antiperovskite Mn₃HgN was studied in PBEsol+DMFT (remark: not the ground state), where its largest lasting moment of a d shell in the paramagnet equals 3.377 μB and its largest instantaneous moment of a d shell equals 3.567 μB.